Formula  Space group  Theory  Fermi-level DOS projected onto Y 4d orbitals (per eV per Y atom)  Fermi-level DOS projected onto Fe 3d orbitals (per eV per Fe atom)  Fermi-level DOS projected onto Sn 5s orbitals (per eV per Sn atom)  Fermi-level DOS projected onto Sn 5p orbitals (per eV per Sn atom)
Y2FeSn2  C2/m  r²SCAN  0.66  0.83  0.012  0.17